DFT results

With PBE, we obtain for the L10 GaMn(110) surface (P4/mmm, tetragonal) (3.8 Å film) a mean distance to the nearest neighbour of 2.652 Å, a distance between the film's outermost nuclei of 2.153 Å and a shortest distance between two atoms of 2.652 Å.